Calculated properties

HSE06 hybrid DFT run on MgPb₂S₂Se [#139] (remark: doubtful: two programs disagree under PBEsol) finished: extinction coefficient at 589 nm = 0.131
r2SCAN meta-GGA run on tin selenide SnSe₂ [#194] (remark: doubtful) finished: extinction coefficient at 589 nm = 1.742
optPBE-vdW run on tin cadmium selenide SnCdSe₂ [#59] (remark: doubtful) finished: extinction coefficient at 589 nm = 2.440
optPBE-vdW run on tin mercury selenide SnHgSe₂ [#59] (remark: doubtful) finished: extinction coefficient at 589 nm = 3.187